{"formula": "GaGeSb", "sg": "Imma", "xc": "r2SCAN+rVV10", "formation energy [eV/atom]": 0.0}
{"formula": "HfNbMn4", "sg": "P63mc", "xc": "DFT-PBEsol", "formation energy [eV/atom]": -0.2}